formula & symmetry & theory & result \\
\hline
Sc3PdPt2 & P-3m1 & DFT (r2SCAN) & imaginary part of the dielectric constant due to interband transitions at 0.5 eV 61; imaginary part of the dielectric constant due to interband transitions at 0.75 eV 22; imaginary part of the dielectric constant due to interband transitions at 1 eV 15; imaginary part of the dielectric constant due to interband transitions at 1.25 eV 13; imaginary part of the dielectric constant due to interband transitions at 1.5 eV 8.4; imaginary part of the dielectric constant due to interband transitions at 2 eV 6.4 \\
TiCo4Pt & F-43m & DFT (r2SCAN) & imaginary part of the dielectric constant due to interband transitions at 0.5 eV 85; imaginary part of the dielectric constant due to interband transitions at 0.75 eV 67; imaginary part of the dielectric constant due to interband transitions at 1 eV 66; imaginary part of the dielectric constant due to interband transitions at 1.25 eV 48; imaginary part of the dielectric constant due to interband transitions at 1.5 eV 35; imaginary part of the dielectric constant due to interband transitions at 2 eV 22 \\
Ti2IrSe6 & C2/m & r2SCAN+rVV10 & elastic shear modulus 20.3 GPa; tensile modulus 51.8 GPa; Poisson's ratio σ 0.28; mass per unit volume 6.47 g cm⁻³; inverse volume compressibility 33.3 GPa; A^U 3.8 \\
CsLaMo2O8 & P-3m1 & r2SCAN with spin–orbit coupling & spin-splitting energy ΔE (VB) 0.00 meV; spin-splitting parameter α of the valence band 0.00 eV Å; spin splitting of the conduction band 0.00 meV; conduction-band spin-splitting coefficient α 0.00 eV Å \\
TaPt3 & Pmmn & DFT (r2SCAN) & imaginary part of the dielectric constant due to interband transitions at 0.5 eV 34; imaginary part of the dielectric constant due to interband transitions at 0.75 eV 27; imaginary part of the dielectric constant due to interband transitions at 1 eV 27; imaginary part of the dielectric constant due to interband transitions at 1.25 eV 25; imaginary part of the dielectric constant due to interband transitions at 1.5 eV 25; imaginary part of the dielectric constant due to interband transitions at 2 eV 22 \\
LiNbO3-type PbNiO3 & - & r2SCAN+U & elastic shear modulus 69.2 GPa; tensile modulus 180 GPa; Poisson's ratio σ 0.30; mass per unit volume 8.81 g cm⁻³; inverse volume compressibility 147 GPa; A^U 0.14 \\
MgVPd14 & P4/mmm & DFT (r2SCAN) & g(EF) 1.09 per eV per atom \\
BaSn3Te4 & Cmmm & r2SCAN+rVV10 & a-axis electron effective mass 0.11 m0; electron effective mass along c 0.14 m0; electron effective mass along [010] 0.40 m0 \\
Ag5Au6Sb & Immm & DFT (r2SCAN) & DOS at EF with SOC 0.27 per eV per atom \\
MnCoGe4 & I4/m & DFT (r2SCAN) & size of the Ge NMR quadrupolar coupling CQ 26.7 MHz; frequency of the uppermost Ge NQR line 4.20 MHz \\
Ba2Mg4Sn3Bi & P-4m2 & DFT (r2SCAN) & heat of formation -0.58 eV per atom \\
HfNiIr & P63/mmc & DFT (r2SCAN) & elastic constant C11 353 GPa; elastic constant C12 224 GPa; elastic constant C13 127 GPa; elastic constant C33 443 GPa; elastic constant C44 69.9 GPa \\
ScZrNiCu & F-43m & DFT (r2SCAN) & plasma frequency ωp 3.67 eV; square root of the mean-square Fermi velocity 3.50 ×10⁵ m/s; λ × ρ0 13.6 ×10⁻¹⁶ Ω m² \\
BaTcO4Cl & C2/m & r2SCAN shifted to the HSE06 gap & long-wavelength limit of the optical refractive index n∞ 1.83; electronic contribution to the dielectric constant 3.37; index of refraction n for 589 nm light 1.90; long-wavelength birefringence 0.073; birefringence Δn at 589 nm 0.084; constringence 16 \\
Cr2NiRh9 & P4/mmm & DFT (r2SCAN) & product of resistivity and electron mean free path along the least favourable axis 7.47 ×10⁻¹⁶ Ω m²; degree of transport spin polarisation 26 % \\
LiMgVO4 & Cmcm & DFT (r2SCAN) & size of the Mg NMR quadrupolar coupling CQ 2.24 MHz; frequency of the uppermost Mg NQR line 0.646 MHz; Vzz(V) 1.41 ×10²¹ V/m²; (Vxx − Vyy)/Vzz at the V site 0.15; size of the V NMR quadrupolar coupling CQ 1.78 MHz; frequency of the uppermost V NQR line 0.380 MHz \\
BiMg2O2(PO4) & Cmcm & DFT (r2SCAN) & hydrostatic pressure coefficient of the energy gap 20.4 meV/GPa; calculated ∂Eg/∂(ln V) -1.91 eV; calculated logarithmic volume derivative of the minimum direct bandgap -1.93 eV; inverse volume compressibility 93.5 GPa \\
NbSeS & P-6m2 & r2SCAN+rVV10 & real permittivity ε′ at 633 nm 11; imaginary permittivity ε″ at 633 nm 5.3 \\
TaAlGe & F222 & DFT (r2SCAN) & elastic shear modulus 92.4 GPa; tensile modulus 232 GPa; Poisson's ratio σ 0.26; mass per unit volume 9.64 g cm⁻³; inverse volume compressibility 156 GPa; A^U 1.2 \\
Y2ScRh3 & Cmmm & DFT (r2SCAN) & Bader partial charge averaged over Y sites 1.60 e; Bader partial charge averaged over Sc sites 1.59 e; Bader partial charge averaged over Rh sites -1.59 e \\
Ta2NbAu & P4/mmm & DFT (r2SCAN) & real permittivity ε′ at 633 nm -4.7; imaginary permittivity ε″ at 633 nm 23 \\
Hf4MnBi2 & I4/mcm & DFT (r2SCAN) & Vzz(Hf) 12.9 ×10²¹ V/m²; (Vxx − Vyy)/Vzz at the Hf site 0.58; size of the Hf NMR quadrupolar coupling CQ 1049 MHz; frequency of the uppermost Hf NQR line 217 MHz; Vzz(Mn) 1.02 ×10²¹ V/m²; (Vxx − Vyy)/Vzz at the Mn site 0.00 \\
NbRh6Zn5 & Cmmm & DFT (r2SCAN) & average interband contribution to Im(ε) in the 800–2500 nm range 31 \\
C12H10Cl2HgN2 & P-1 & r2SCAN+rVV10 & minimum hydrogen–carbon bond distance d_min 1.08 Å; minimum nitrogen–carbon bond distance d_min 1.28 Å; minimum nitrogen–mercury bond distance d_min 2.32 Å; minimum mercury–chlorine bond distance d_min 2.44 Å; minimum hydrogen–chlorine bond distance d_min 2.66 Å \\